Calculated properties

We ran r²SCAN on the (110) surface of MnCoIrSi [F-43m] and found that its work function is 4.72 eV. When an AcCrGe3(11-20) slab [P63/mmc] is calculated with r²SCAN, the work function is 4.20 eV. We ran r²SCAN on a Fe9Co4(110) slab [I4/m] and found that its work function is 3.96 eV. We ran PBEsol on the (110) surface of Co2Rh [Pnma] and found that its work function is 4.76 eV. We ran r²SCAN on a Mn4IrGa(100) slab [P21/m] and found that its work function is 3.43 eV. When a Ca4Y2Mn3Al9(0001) slab [P-3m1] is calculated with r²SCAN, the work function is 2.67 eV. When a TmB12C2(103) slab [Immm] is calculated with r²SCAN, the work function is 5.13 eV. We ran r²SCAN on a Mn2Fe3Ge(11-22) slab [P63/mmc] and found that its work function is 4.04 eV. When a Zr4TaWTc4C5(010) slab [Pma2] is calculated with PBEsol, the work function is 4.14 eV. We ran r²SCAN on the (100) surface of BaCaB4C4 [P2/c] and found that its work function is 2.37 eV. When a Mn5GeB2(001) slab [I4/mcm] is calculated with r²SCAN, the work function is 4.60 eV. When a Co2FeSi(111) slab [Fm-3m] is calculated with r2SCAN+rVV10, the work function is 4.08 eV. We ran r²SCAN on a MnCr2VTe6(2-1-12) slab [P-31m] and found that its work function is 4.94 eV. We ran r2SCAN+rVV10 on the (0001) surface of RbBC7 [P-6m2] and found that its work function is 1.52 eV. We ran r²SCAN on a TiTc(111) slab [Pm-3m] and found that its work function is 3.93 eV. We ran PBEsol on the (105) surface of SrFe2Si2 [I4/mmm] (no spin) and found that its work function is 3.20 eV. When a Zn2SnSb2(061) slab [Cmcm] is calculated with r2SCAN+rVV10, the work function is 4.76 eV. We ran r2SCAN+U on a CrTc2O2F7(101) slab [C2/c] and found that its work function is 6.43 eV. We ran r²SCAN on the (01-18) surface of Ta2Mo2C3 [R-3m] and found that its work function is 3.81 eV. We ran r²SCAN on a Ca2Mn2C3(001) slab [C2/m] and found that its work function is 1.74 eV. We ran r2SCAN+rVV10 on a VCoSb(110) slab [F-43m] and found that its work function is 4.49 eV. We ran r²SCAN on a Co2Be(112) slab [I4/mcm] and found that its work function is 4.48 eV. We ran r²SCAN on a Mn2TiSn(311) slab [Fm-3m] and found that its work function is 3.78 eV. We ran r²SCAN on a ScNi4Al3(11-20) slab [R-3m] (no spin) and found that its work function is 4.31 eV. We ran r2SCAN+rVV10 on the (101) surface of CaHgGe [Pnma] and found that its work function is 3.48 eV. We ran r²SCAN on a SrCuN(112) slab [P42/mmc] and found that its work function is 3.13 eV. We ran r²SCAN on a L21 Pd2MnIn(331) slab and found that its work function is 4.25 eV. We ran r²SCAN on a CrS(112) slab [P63/mmc] and found that its work function is 4.29 eV. When a Fe3Pt4Cu(113) slab [P4/mmm] is calculated with r²SCAN, the work function is 4.66 eV. When the (331) surface of NbWMn2 [Fm-3m] (no spin) is calculated with r²SCAN, the work function is 4.04 eV. We ran r²SCAN on a Sc2BiTe(230) slab [Pbcm] and found that its work function is 3.78 eV. We ran PBEsol on the (001) surface of ZrTaCo2 [P21/m] (no spin) and found that its work function is 4.06 eV.